DFT results

compound	functional	shortest bond from adsorbate I to surface Co [Å]	longest F-Si bond length within the adsorbate [Å]	Si-I bond length within the adsorbate [Å]
SiF2I2 adsorbed on CoSi(100) exposing both Co and Si atoms	rev-vdW-DF2	2.59	1.60	2.50